Calculated properties

We ran PBE on the (10-11) surface of PdIr in R-3m (4.7 Å film) (remark: doubtful: it includes the strain energy of another functional's geometry) and found that its surface energy is 1.97 J/m².
We ran PBEsol+D3 on a (100)-oriented surface of magnesium orthostannate in No. 55 (7.8 Å thick film) (remark: doubtful: it includes the strain energy of another functional's geometry) and found that its surface energy is 1.99 J/m².
When a (100)-oriented surface of niobium hemicarbide in No. 62 (16.3 Å thick film) is calculated with PBE (remark: doubtful: it includes the strain energy of another functional's geometry), the surface energy is 3.13 J/m².
When a (110)-oriented surface of NiIr in No. 123 (3.8 Å thick film) is calculated with SevenNet-0 (machine-learned potential), the surface energy is 2.03 J/m².
We ran PET-OMat-S (machine-learned potential) on a (001)-oriented surface of thallium monoiodide in No. 225 (14.2 Å thick film) and found that its surface energy is 0.05 J/m².
When a (010)-oriented surface of ZrTiSi2 in No. 31 (6.8 Å thick film) is calculated with r²SCAN, the surface energy is 2.50 J/m².
When the (11-20) surface of Nb2CN in P3m1 (6.5 Å film) is calculated with PBE (remark: doubtful: it includes the strain energy of another functional's geometry), the surface energy is 1.47 J/m².
When a (001)-oriented surface of RuPd2NiGe2 in No. 115 (6.5 Å thick film) is calculated with PET-OMat-S (machine-learned potential), the surface energy is 1.07 J/m².
When a (110)-oriented surface of aluminium arsenide (14.1 Å thick film) is calculated with PBE+D3 (remark: doubtful: it includes the strain energy of another functional's geometry), the surface energy is 0.91 J/m².
When a (110)-oriented surface of PtPdNi2 in No. 47 (8.7 Å thick film) is calculated with MACE-MPA-0 (machine-learned potential), the surface energy is 1.65 J/m².
We ran LDA on the (001) surface of MoSi2-type Ti2Zn in I4/mmm (5.4 Å film) (remark: doubtful: it includes the strain energy of another functional's geometry) and found that its surface energy is 2.79 J/m².
When a (11-20)-oriented surface of In3P2As in No. 156 (8.4 Å thick film) is calculated with MACE-MPA-0 (machine-learned potential), the surface energy is 0.51 J/m².
When the (100) surface of VTaSe4 in Cmmm (8.7 Å film) is calculated with WC (remark: doubtful: it includes the strain energy of another functional's geometry), the surface energy is 0.38 J/m².
We ran PBE on a (11-20)-oriented surface of RhPt in No. 166 (8.3 Å thick film) and found that its surface energy is 2.10 J/m².
When the (110) surface of RhCuAl2 in P4/mmm (6.3 Å film) is calculated with LDA (remark: doubtful: it includes the strain energy of another functional's geometry), the surface energy is 1.88 J/m².
We ran PBE on a (10-10)-oriented surface of NiAs-type BiNi (3.6 Å thick film) (remark: doubtful: it includes the strain energy of another functional's geometry) and found that its surface energy is 0.61 J/m².
We ran SevenNet-0 (machine-learned potential) on a (010)-oriented surface of In4AlP3Sb2 in No. 160 (8.6 Å thick film) and found that its surface energy is 0.40 J/m².
We ran PET-OMat-S (machine-learned potential) on a (010)-oriented surface of Ta2WMo2 in No. 8 (4.5 Å thick film) and found that its surface energy is 2.67 J/m².
When a (0001)-oriented surface of Pb3Sn in No. 194 (11.3 Å thick film) is calculated with PW91 (remark: doubtful: it includes the strain energy of another functional's geometry), the surface energy is 0.20 J/m².
When a (100)-oriented surface of Hg2MgSTe2 in No. 44 (4.5 Å thick film) is calculated with PBEsol, the surface energy is 0.25 J/m².
When a (110)-oriented surface of zincblende aluminum monophosphide (7.8 Å thick film) is calculated with TPSS (remark: doubtful: it includes the strain energy of another functional's geometry), the surface energy is 0.91 J/m².
We ran r²SCAN on a (100)-oriented surface of rutile ruthenia (8.9 Å thick film) (remark: doubtful: it includes the strain energy of another functional's geometry) and found that its surface energy is 1.71 J/m².
We ran EAM (force field) on the (110) surface of bcc Fe in Im-3m (4.0 Å film) and found that its surface energy is 1.65 J/m². In experiments on Fe (α (bcc), Im-3m), the mean surface energy is 2.2 J/m².
We ran MACE-MPA-0 (machine-learned potential) on a (11-20)-oriented surface of Ag3Al4 in No. 160 (7.3 Å thick film) and found that its surface energy is 0.85 J/m².
We ran PET-OMat-S (machine-learned potential) on a (110)-oriented surface of L10 NiFe in No. 123 (8.7 Å thick film) and found that its surface energy is 2.48 J/m².
When a (010)-oriented surface of HfTiSiGe in No. 6 (12.9 Å thick film) is calculated with MACE-MPA-0 (machine-learned potential), the surface energy is 1.66 J/m².
We ran PET-OMat-S (machine-learned potential) on a (001)-oriented surface of WMo2 in No. 69 (6.7 Å thick film) and found that its surface energy is 2.83 J/m².
When a (110)-oriented surface of ScGa in No. 221 (14.2 Å thick film) is calculated with PBEsol (remark: doubtful: it includes the strain energy of another functional's geometry), the surface energy is 1.34 J/m².
We ran revTPSS on a (001)-oriented surface of rutile germanium(IV) oxide (7.2 Å thick film) (remark: doubtful: it includes the strain energy of another functional's geometry) and found that its surface energy is 2.24 J/m².
We ran PBE on the (100) surface of IrPtGe2 in Pmn21 (7.3 Å film) (remark: doubtful: it includes the strain energy of another functional's geometry) and found that its surface energy is 1.51 J/m².
When the (110) surface of B2 CoGa in Pm-3m (12.2 Å film) is calculated with PBEsol (remark: doubtful: it includes the strain energy of another functional's geometry), the surface energy is 1.76 J/m².
We ran PBE on the (010) surface of RbK5Cl6 in C2/m (6.7 Å film) (remark: doubtful: it includes the strain energy of another functional's geometry) and found that its surface energy is 0.27 J/m².